Computed values

| compound | space group | system | theory | remark | result |
|---|---|---|---|---|---|
| B2 AlIr | Pm3̄m | - | PBEsol+SOC | doubtful | DOS within ~0.2 eV of E_F 0.243 states/eV per atom; ⟨v_F⟩ 3.589 10⁵ m/s |
| γ-titanium monoaluminide | P4/mmm | (001) in-plane biaxial strain of +3%, no out-of-plane cell relaxation | PBEsol | - | DOS within ~0.2 eV of E_F 0.945 states/eV per atom; ⟨v_F⟩ 3.566 10⁵ m/s; direction-averaged Drude plasma frequency 4.687 eV; in-plane Drude plasma frequency 4.845 eV; Drude plasma energy ħω_p along the c axis 4.355 eV; ρ_0λ averaged over transport directions 9.079 10⁻¹⁶ Ω m² |
| hcp osmium | - | - | PBE | - | DOS within ~0.2 eV of E_F 0.578 states/eV per atom; ⟨v_F⟩ 7.963 10⁵ m/s |
| Rh₃Ni | P6̄m2 | - | r2SCAN | - | DOS within ~0.2 eV of E_F 1.776 states/eV per atom; ⟨v_F⟩ 2.868 10⁵ m/s |
| Ti₂VCN₂ | P3m1 | - | LDA | - | DOS within ~0.2 eV of E_F 0.444 states/eV per atom |
| Ag₂In | R3̄m | - | PBE | doubtful | DOS within ~0.2 eV of E_F 0.309 states/eV per atom |
| Hf2Pd | I4/mmm | +0.5% biaxial strain in the (001) plane | PBEsol | - | DOS within ~0.2 eV of E_F 0.582 states/eV per atom; ⟨v_F⟩ 4.934 10⁵ m/s; direction-averaged Drude plasma frequency 4.725 eV; in-plane Drude plasma frequency 4.788 eV; Drude plasma energy ħω_p along the c axis 4.598 eV; ρ_0λ averaged over transport directions 12.26 10⁻¹⁶ Ω m² |
| LaI2 | Fm-3m | - | r2SCAN | - | DOS within ~0.2 eV of E_F 1.938 states/eV per atom; ⟨v_F⟩ 1.342 10⁵ m/s; direction-averaged Drude plasma frequency 2.075 eV; ρ_0λ averaged over transport directions 14.85 10⁻¹⁶ Ω m² |